Computed values

Crystal & Symmetry & Case & Theory & Remark & Result \\
\hline
La$_{4}$Al$_{2}$O$_{9}$ & No. 14 & Co dopant on an Al site, site 4e at 0.15 0.19 0.62 & r2SCAN with HSE06 band edges & - & number of unpaired spins in charge state +1 5; number of unpaired spins in charge state 0 4; number of unpaired spins in charge state -1 3; number of unpaired spins in charge state -2 2; number of unpaired spins in charge state -3 1 \\
Si (silicon) & - & complex of a substitutional B atom and a substitutional B atom & DFT-r2SCAN & - & trap level E$_{t}$ − E$_{v}$ (0/2-) 0.10 eV \\
tetragonal germanium dioxide & - & complex of a Ga dopant on a Ge site and an Al dopant on a Ge site & DFT-r2SCAN & - & binding energy of the complex (positive means attraction) for Al$_\text{Ge}$[-] + Ga$_\text{Ge}$[-] ⇌ (Al$_\text{Ge}$-Ga$_\text{Ge}$)[2-] -0.36 eV \\
FeGa$_{5}$ & No. 140 & (101) slab, outermost layer 3 Ga, subsurface Ga & DFT-r2SCAN & - & E$_{vac}$ − E$_{F}$ 4.24 eV \\
TaMoN & P4/nmm & Mo and Ta on each other's sites, charge: 0 & DFT-r2SCAN & - & formation energy of a close antisite pair 1.56 eV \\
α-quartz silica & No. 154 & Al dopant on a Si site & r2SCAN with HSE06 band edges & further charges may be stable & zero-phonon energy for electron capture at a centre of charge 0 5.23 eV; lattice relaxation energy for electron capture by the 0 charge state 1.41 eV; mean phonon energy E$_{ph}$ for capture of an electron by the 0 charge state 90 meV; lower-bound Huang-Rhys factor for capture of an electron by the defect with charge 0 15.7; classical barrier for nonradiative electron capture in the 0 charge state 2.57 eV; peak emission energy E$_{em}$ for electron capture at charge 0 (if radiative) 3.81 eV \\
Cd$_{2}$ZnSe$_{3}$ & No. 44 & Li dopant on a Cd site & DFT-HSE06 & further charges may be stable & trap level E$_{t}$ − E$_{v}$ (+/0) 0.03 eV; trap depth E$_{c}$ − E$_{t}$ (+/0) 1.68 eV; trap level E$_{t}$ − E$_{v}$ (0/-) 0.06 eV; trap depth E$_{c}$ − E$_{t}$ (0/-) 1.65 eV \\
Cu2GaF6 & Pnnm & (001) surface, ending in Cu over 2 F & DFT-r2SCAN & - & outward relaxation of surface Cu atoms relative to the slab center -1.20 angstrom \\
Ba$_{2}$Bi$_{2}$O$_{5}$ & No. 14 & (100) slab, outermost layer half a layer of O, subsurface Bi & DFT-r2SCAN & - & outward relaxation of surface O atoms relative to the slab center -0.43 angstrom \\
InGa$_{2}$Sb$_{3}$ & No. 9 & Ga self-interstitial, in the growth that favours it most & r2SCAN+rVV10 with HSE06 band edges & further charges may be stable & E$_{f}$(q = +1, E$_{F}$ = E$_{VBM}$) 1.30 eV; E$_{f}$(q = 0, E$_{F}$ = E$_{VBM}$) 1.94 eV \\
CdTe (cadmium telluride) & - & complex of a Cd vacancy and a Ga dopant on a Cd site & DFT-HSE06 & - & binding energy of the complex (positive means attraction) for Ga$_\text{Cd}$[+] + V$_\text{Cd}$[0] ⇌ (Ga$_\text{Cd}$-V$_\text{Cd}$)[+] 0.23 eV; binding energy of the complex (positive means attraction) for Ga$_\text{Cd}$[+] + V$_\text{Cd}$[2-] ⇌ (Ga$_\text{Cd}$-V$_\text{Cd}$)[-] 0.66 eV \\
rhombohedral BiAlO3 & R3c & N on O's site, in the growth that favours it most & r2SCAN with HSE06 band edges & - & E$_{f}$(q = +3, E$_{F}$ = E$_{VBM}$) 0.86 eV; E$_{f}$(q = +2, E$_{F}$ = E$_{VBM}$) 1.85 eV; E$_{f}$(q = 0, E$_{F}$ = E$_{VBM}$) 3.79 eV; E$_{f}$(q = -1, E$_{F}$ = E$_{VBM}$) 5.40 eV \\